| formula | space group | system | expt. | functional | remark | result |
|---|---|---|---|---|---|---|
| In4P3As | #38 | +1.5% shear deformation between [100] and [001] | - | DFT (PBE) | - | average nearest-neighbor distance ⟨dNN⟩ 2.589 angstrom; shortest bond length from In to its first coordination sphere 2.577 angstrom; distance from indium to the furthest atom in its first coordination sphere 2.650 angstrom |
| lutetium tantalate (LuTaO4) | #14 | - | - | HSE06@PBE | - | theoretical VBM–CBM gap 5.74 eV |
| NaLiTa2O6 | #146 | - | - | DFT (PBEsol) | - | cell length a 5.284 angstrom; c lattice constant 14.90 angstrom; ρ 6.746 g/cm^3; average nearest-neighbor distance ⟨dNN⟩ 1.986 angstrom |
| TiWAl2 | Pmmm | +4.5% shear strain between [001] and [010] | - | PET-OMat-S (machine-learned potential) | - | strain energy Es 10.07 meV atom⁻¹; τ 4.550 GPa |
| rhombohedral perovskite potassium niobate | - | - | KNbO3 (distorted perovskite, Amm2): density = 4.62 g/cm³ | DFT (PBEsol) | - | cell length a 5.657 angstrom; c lattice constant 6.945 angstrom; ρ 4.659 g/cm^3; average nearest-neighbor distance ⟨dNN⟩ 2.072 angstrom |
| Cu2OSe | #115 | +6.75% shear deformation between [100] and [001] | - | DFT (LDA) | - | density of states N(E) averaged over approximately EF ± 0.2 eV 0.439 states/eV per atom; Fermi velocity averaged over the Fermi surface 4.576 10⁵ m/s |
| La4TiCAs4 | P-6m2 | - | - | optB86b-vdW | - | theoretical VBM–CBM gap 0.00 eV |
| BaCl2 | P-62m | -3% uniaxial strain along [0001], other dimensions held | unstrained BaCl2 (Pnma): static permittivity = 11.4 (293 K, anhydrous, at 60 MHz) | DFT (PBEsol) | - | static dielectric constant 9.6 |
| indium monotelluride (InTe) | - | 2D sheet, under an in-plane biaxial strain of +0.5% | - | DFT (PBE) | - | theoretical minimum vertical band gap 1.334 eV |
| Ga3Al3NAs5 | #6 | - | - | DFT (PBEsol) | - | V/N 20.3 Å^3/atom |
| CdSn3O4 | #25 | - | - | r2SCAN+D3(BJ) | doubtful | density of states N(E) averaged over approximately EF ± 0.2 eV 0.058 states/eV per atom |
| Sn5SSeTe3 | #107 | +1% biaxial strain parallel to (110) | - | DFT (PBE) | - | out-of-plane strain normal to (110) -0.113 % |
| MnTe | P63/mmc | - | - | DFT (PBE) | doubtful | density of states N(E) averaged over approximately EF ± 0.2 eV 0.206 states/eV per atom |
| TiCrRu2N4 | P3m1 | at 2.5 GPa | - | DFT (PBEsol) | - | cell length a 2.812 angstrom; c lattice constant 10.68 angstrom; ρ 8.131 g/cm^3; average nearest-neighbor distance ⟨dNN⟩ 2.015 angstrom; avg. NN distance at the Ru site (6 neighbors) 2.155 angstrom |
| Hf2ZrTiN4 | #10 | -2% biaxial strain parallel to (100) | - | DFT (PBEsol) | - | theoretical VBM–CBM gap 0.00 eV |
| Bi4SeTe5 | - | 2D sheet, +1% uniaxial strain along the shortest lattice vector | - | DFT (PBE) | doubtful | ionization energy 5.65 eV |